La₆Sb₂Te₃S (C2/m) / r2SCAN+rVV10 / states at the Fermi level 0.36 per eV per atom
Y₂PdAl (P4/mmm) / r2SCAN meta-GGA / states at the Fermi level 0.51 per eV per atom
CsCo₂S₂ (I4/mmm) / r2SCAN meta-GGA / states at the Fermi level 0.45 per eV per atom
SrAg₉Al₂ (I4₁/amd) / r2SCAN meta-GGA / states at the Fermi level 0.34 per eV per atom
GeTe (R3̄m) / r2SCAN+rVV10 / states at the Fermi level 0.055 per eV per atom
ScZr2Zn2 (Cmcm) / r2SCAN meta-GGA / states at the Fermi level 0.66 per eV per atom
Mg₃Ag₄ (I4/mmm) / r2SCAN meta-GGA / states at the Fermi level 0.29 per eV per atom
Ta4C2PS (P-6m2) / r2SCAN meta-GGA / states at the Fermi level 0.32 per eV per atom
Mg₃Au₂Zn₄ (C2/m) / r2SCAN meta-GGA / states at the Fermi level 0.32 per eV per atom
ZrTaSn (I4/mmm) / r2SCAN meta-GGA / states at the Fermi level 0.45 per eV per atom
Ag₄MgF₇ (C2/m) / r2SCAN meta-GGA / states at the Fermi level 0.37 per eV per atom
Mn₃B (I4̄) / r2SCAN meta-GGA / states at the Fermi level 0.46 per eV per atom
YAuZn4 (Cmcm) / r2SCAN meta-GGA / states at the Fermi level 0.49 per eV per atom
Cs₄In₃PuBr₁₂ (Im3̄m) / r2SCAN+U / states at the Fermi level 0.080 per eV per atom
MgIr3Si7 (R-3c) / r2SCAN meta-GGA / states at the Fermi level 0.26 per eV per atom
MoPt9In2 (P4/mmm) / r2SCAN meta-GGA / states at the Fermi level 0.44 per eV per atom
MgWRh₆ (P4/mmm) / r2SCAN meta-GGA / states at the Fermi level 0.81 per eV per atom
Nb₂AsP (Imm2) / r2SCAN meta-GGA / states at the Fermi level 0.10 per eV per atom
YSc₃Mg₂ (P4/mmm) / r2SCAN meta-GGA / states at the Fermi level 1.04 per eV per atom
Fe2Ni5Cu (I4/mmm) / r2SCAN meta-GGA / states at the Fermi level 0.46 per eV per atom
RbMo₃Te₃ (P6₃/m) / r2SCAN+rVV10 / states at the Fermi level 0.12 per eV per atom
La₂CuN (Cmcm) / r2SCAN meta-GGA / states at the Fermi level 0.48 per eV per atom
CoNi₃Zn (P2₁/m) / r2SCAN meta-GGA / states at the Fermi level 0.91 per eV per atom
SrHfPt₂ (P4/mmm) / r2SCAN meta-GGA / states at the Fermi level 0.49 per eV per atom
In₂SnSe (I4̄2d) / r2SCAN+rVV10 / states at the Fermi level 0.002 per eV per atom
LaEuPd2As2 (P-3m1) / r2SCAN meta-GGA / states at the Fermi level 0.64 per eV per atom
Sc₆PtZn₅ (Cmmm) / r2SCAN meta-GGA / states at the Fermi level 0.63 per eV per atom
YPd₂Ga₂ (I4/mmm) / r2SCAN meta-GGA / states at the Fermi level 0.66 per eV per atom
Zr₃NiIr₂In₂Al (Amm2) / r2SCAN meta-GGA / states at the Fermi level 0.41 per eV per atom
LaAg₃Al (I4mm) / r2SCAN meta-GGA / states at the Fermi level 0.69 per eV per atom
SrPd₄Si₁₂ (Im3̄) / r2SCAN meta-GGA / states at the Fermi level 0.47 per eV per atom
Ba₂RhSn₆ (P3̄m1) / r2SCAN meta-GGA / states at the Fermi level 0.38 per eV per atom